[PBE+D3(BJ)] Ga2TeSe (R3m, rhombohedral), +2.25% [1-100] uniaxial strain, lateral dimensions fixed (remark: without LO-TO splitting): highest-frequency Γ mode without LO–TO splitting = 281 1/cm
[MACE-MPA-0+D3(BJ) (machine-learned potential)] GaIn3P4 (P-43m, cubic), -3% [110] uniaxial strain, lateral dimensions fixed (remark: without LO-TO splitting): highest-frequency Γ mode without LO–TO splitting = 340 1/cm
[PET-MAD-S 1.6 (machine-learned potential)] InAuSe2 (P3m1, trigonal) (remark: without LO-TO splitting): highest-frequency Γ mode without LO–TO splitting = 217 1/cm
[PET-MAD-S 1.6+D3(BJ) (machine-learned potential)] GaInS2 (P6_3mc, hexagonal) (remark: without LO-TO splitting): highest-frequency Γ mode without LO–TO splitting = 329 1/cm
[PET-MAD-S 1.6 (machine-learned potential)] Na2NI (P-6m2, hexagonal) (remark: without LO-TO splitting): highest-frequency Γ mode without LO–TO splitting = 1458 1/cm
[DFT (r2SCAN)] calcite-type iron borate (R-3c, rhombohedral) (remark: not the ground state; without LO-TO splitting): highest-frequency Γ mode without LO–TO splitting = 1220 1/cm
[MACE-MPA-0 (machine-learned potential)] zinc silicon nitride (ZnSiN2) (P3m1, trigonal), (0001) biaxial strain, ε = +0.75% (remark: without LO-TO splitting): highest-frequency Γ mode without LO–TO splitting = 955 1/cm
[DFT (LDA)] HgCdTe2 (P3m1, trigonal) (remark: without LO-TO splitting): highest-frequency Γ mode without LO–TO splitting = 151 1/cm
[PET-OMAD-S (machine-learned potential)] WZn2GeO6 (R3, rhombohedral) (remark: without LO-TO splitting): highest-frequency Γ mode without LO–TO splitting = 846 1/cm
[PET-OMat-S (machine-learned potential)] Mo2TiZrSi4 (Pmm2, orthorhombic) (remark: without LO-TO splitting): highest-frequency Γ mode without LO–TO splitting = 391 1/cm
[PET-OMat-S (machine-learned potential)] Ni6TaGe3Si3 (P-6m2, hexagonal) (remark: without LO-TO splitting): highest-frequency Γ mode without LO–TO splitting = 404 1/cm
[DFT-PBEsol] OsBa2H6 (Fm-3m, cubic) (remark: without LO-TO splitting): highest-frequency Γ mode without LO–TO splitting = 1861 1/cm